DFT results

- 3C-SiC (F-43m), Mn on C's site, charge +2, 3 unpaired electrons, Mn relaxed off the site, like an interstitial beside a vacancy, no free-carrier scattering, 1e20 defects/cm³, 300 K, relaxation-time approximation: PBEsol (partly with r²SCAN force constants) + T-matrix and Boltzmann transport (remark: the same calculation in r2SCAN missed its lab check on dopants that give free carriers; the defect's scattering is probably a little low; leaves out scattering by the defect's spin or reorientation; may not be converged in the phonon mesh; from a small supercell, whose images affect the defect strongly) frequency below which phonons carry 50% of the heat 1.8 THz, phonon mean free path ℓ at which the normalised accumulated κ is 50% 2900 nm